DFT results

According to hybrid DFT (HSE06), Ba₃Ti₂SnO₉ in Cmm2 has a calculated energy gap of 3.91 eV. At the GFN1-xTB (tight binding) level, a 2D sheet of ZrWS₂Se₂ shows a calculated energy gap of 0.00 eV. When SiC (P63mc) is measured, the band gap is 3.3 eV (2H, 298 K, indirect, approximate). At the PBE0 level, 2H-silicon carbide shows a calculated energy gap of 3.92 eV. At the DFT-PBE level, Ta₃C₂Si in P6₃/mmc (-1.5% biaxial strain in the (0001) plane, other dimensions held) shows a calculated energy gap of 0.00 eV. According to DFT-PBE, NiAl₇ in I4/mmm has a calculated energy gap of 0.00 eV. At the PBE0@PBE level, BaSrCd₄As₄ in P3̄m1 (at 2 GPa) shows a calculated energy gap of 1.53 eV. At the vdW-DF2 level, WTiO₄ in P6̄m2 shows a calculated energy gap of 0.00 eV. According to HSE06@PBE, BaSrHf₂O₆ in P4/mmm (+2% uniaxial strain along [110]) (remark: doubtful: the cells may differ in a second way, such as a distortion that only some of them made, so their differences needn't come from the stated change) has a calculated energy gap of 5.32 eV. According to DFT (LDA), CoW₃ in Fm3̄m has a calculated energy gap of 0.00 eV. According to DFT-PBE, TaVO₅ in I4mm has a calculated energy gap of 0.16 eV. According to optB86b-vdW, Sr₃BPO₃ in P6₃/mmc (on the lattice of Ba3BPO3) has a calculated energy gap of 1.68 eV. According to LAK, Sn₃HgSe₄ in R3̄m has a calculated energy gap of 0.00 eV. At the DFT (LDA) level, HfNbCN in P3m1 (on the lattice of HfZrCN) shows a calculated energy gap of 0.00 eV. At the rev-vdW-DF2 level, In₂SeS in P6̄m2 (-1% biaxial strain in the (0001) plane) shows a calculated energy gap of 0.55 eV. In experiments on LiBiO3 (Pccn), the optical gap is 1.7 eV (diffuse reflectance). According to GW (G0W0 from PBE), LiBiO₃ (lithium bismuthate) in R3̄c has a calculated energy gap of 1.21 eV. At the PBE0 level, SnSi₅ in I4̄m2 shows a calculated energy gap of 1.51 eV. Experimentally, LiI (Fm-3m) at ambient pressure has a band gap of 5.9 eV. According to r²SCAN+D3(BJ), LiI in Fm-3m (at 2 GPa) has a calculated energy gap of 5.01 eV. According to PBE+D3, BaSr₃F₈ in C2/m has a calculated energy gap of 6.62 eV. According to HSE06@PBE, LiBiZr₂S₆ in Pmm2 has a calculated energy gap of 2.17 eV. According to DFT-PBE, ZrZnSi in P6̄2m has a calculated energy gap of 0.00 eV. At the DFT-PBEsol level, ZnGeTi2O6 in R3 shows a calculated energy gap of 1.51 eV. According to DFT-PBEsol, Ta₃NbC₄ in Cmmm (-1.5% uniaxial strain along [001]) has a calculated energy gap of 0.00 eV. When Ba0.5Sr0.5TiO3 (alloy, Pm-3m) is measured, the optical gap is 3.96 eV (film). According to PBE0, BaSrTi₂O₆ (BST50) in Cm (+1.5% biaxial strain in the (001) plane) has a calculated energy gap of 4.36 eV. At the HSE06+SOC level, MgZnSe₂ in P3m1 (-1% uniaxial strain along [1-100]) shows a calculated energy gap of 2.49 eV.